Calculated properties

single H atom on a freestanding 1H-MoS2 monolayer with one S vacancy in the top surface by HSE06-D3(BJ) on r2SCAN+rVV10 geometries (remark: r2SCAN+rVV10 missed the one such barrier measured; partly strain, at r2SCAN+rVV10's lattice constant) => barrier to pass through the sheet from where it lands, from above 2.07 eV, barrier for passage through the layer for an atom arriving from below, measured from where it lands 0.88 eV, energy of the penetration transition state with respect to the isolated atom -0.71 eV, transition-state energy for crossing the sheet vs. ½ H2 1.55 eV, energy relative to an adatom on the pristine sheet, at the transition state for passing through 0.06 eV
Ir(hfac)(CO)2(g) + HI(g) → IrI(CO)2(g) + Hhfac(g), Hhfac: hexafluoroacetylacetone (enol), hfac: hexafluoroacetylacetonate by transition-state theory with Eckart tunneling on ωB97M-V//ωB97X-D3(BJ) (remark: this method missed its lab check on rates; a far lower saddle may exist) => log10 of the ratio of reaction rate to collision rate at 100 °C in the high-pressure limit -9.3, log10 of the ratio of reaction rate to collision rate at 200 °C in the high-pressure limit -8.3, log10 of the ratio of reaction rate to collision rate at 300 °C in the high-pressure limit -7.6, log10 of the ratio of reaction rate to collision rate at 400 °C in the high-pressure limit -7.2
3C-SiC in F-43m, Cr on Si's site, 3C polytype, charge 0, spin 1, about Td symmetry, nucleus: C with 4 Si at 1.89 Å, 3.62 Å from the atom with the most spin, mean of 12 alike by r2SCAN on HSE06 geometries => spin-up minus spin-down electron count in the atom's Voronoi cell 0.000 electrons
Cl/Si(001)-(2×1), band of the Ge-Si stretch of Si bonded to three Cl and Ge (mixed with the symmetric Si-Cl stretch of Cl bonded to Si; skeletal bend at Si bonded to three Cl and Ge; one mode per cell) at the reacting site after the step SiCl2(g) + Cl* → SiCl3* (at a surface Ge atom next to Ge), 2.4 nm² surface cell by r2SCAN+rVV10 (remark: the product may have lower forms) => mean bond length ⟨r⟩ of the stretching bonds 2.389 Å, axial component of the bond's Cartesian interatomic force constant 8.5 eV/Å², share of the assigned vibration in the band 41 %